First-principles data

the gas-phase ligand exchange Al(CH3CH(CH3)O)(CH3)2 + SiCl(CH3)3 → Al(CH3CH(CH3)O)(CH3)Cl + Si(CH3)4 was studied in ωB97M-V//ωB97X-D3(BJ), where its κ_Eckart (highest TS, 100 °C) equals 1, its κ_Eckart (highest TS, 200 °C) equals 1, its κ_Eckart (highest TS, 300 °C) equals 1 and its κ_Eckart (highest TS, 400 °C) equals 1. An iron-on-zirconium substitution (Fe_Zr) in monoclinic O2Zr (total magnetic moment 5 μB for q = -1 and 4 μB for q = -2) was studied in DD-r2SCAN, where its configuration coordinate displacement ΔQ for the -1/-2 transition equals 1.55 amu^½ Å and its ΔR_max between charge states -1 and -2 equals 0.17 angstrom. the gas-phase protolysis NbH3Cp2 + HCl → NbH2Cp2Cl + H2 was studied in ωB97M-V//ωB97X-D3(BJ) (remark: this method missed its lab check on activation energies), where its enthalpy of activation at 298 K (singlet pathway, from separated reactants) equals 65.5 kJ/mol. Within r2SCAN-D4//ωB97X-D3(BJ), the gas-phase dissociation VH(NHMe)3 → V(NHMe)3 + H (remark: not checked against measurements) is found to have a bond dissociation energy (BDE) at 0 K of 2.57 eV.